First-principles data

trigonal SnSc4Te7 (tin scandium telluride) in P-3m1, no. 164 by vdW-DF2 (remark: without LO-TO splitting) => ω_max(Γ) 218 1/cm
trigonal Ca2Cl2S in P-3m1, no. 164 by r²SCAN+D3(BJ) (remark: doubtful) => mean phonon thermal conductivity κph at a temperature of 300 K 5.619 W/m-K, lattice thermal conductivity in the c direction at 300 K 1.611 W/m-K, average κL at 300 K (isotopically pure) 5.739 W/m-K
WNbTe4 in Amm2 by N12 => average DOS within approximately ±0.4 eV of the Fermi level 0.506 states/eV per atom
tetragonal Cs2MgH4 (cesium magnesium hydride) in I4/mmm, no. 139, under biaxial strain of +2.4% in the (100) plane by HISS => computed bandgap energy 4.33 eV
trigonal TaNb3TiN5 (tantalum niobium titanium nitride) in P3m1, no. 156 by PBEsol => density 9.193 g cm⁻³, nearest-neighbor distance averaged over all atoms 2.193 Å, a-axis lattice constant 2.922 Å, unit-cell parameter c 14.11 Å, ⟨d⟩ from the Ti site to its 6 NNs 2.172 Å
monoclinic CaS2 (calcium disulfide) in C2/c, no. 15 by MACE-MPA-0 (machine-learned potential) => bulk modulus B0 47 GPa
rhombohedral TlMnF6 (thallium manganese fluoride) in R-3, no. 148 by rMS-RPBEl => average DOS within approximately ±0.2 eV of the Fermi level 0.277 states/eV per atom, spin polarisation of the electronic states near the Fermi level 99.31 %, maximum local spin moment 3.569 μB
tetragonal Cs2NaAuO (cesium sodium gold oxide) in P4/mmm, no. 123 by MACE-MPA-0 (machine-learned potential) => formation energy -0.79 eV/atom